First-principles data

formula  symmetry  case  functional  remark  formation energy relative to that of H's most stable site (extreme Ni-rich limit, where a native defect costs no energy) [eV]  formation energy relative to that of H's most stable site (extreme Al-rich limit, where a native defect costs no energy) [eV]  formation energy relative to that of H's most stable site (chemical potentials midway between their two extremes) [eV]
Al3Ni2  P-3m1, No. 164  off-center substitutional H at the Ni site  RPBE  not checked against measurements  0.95  0.05  0.50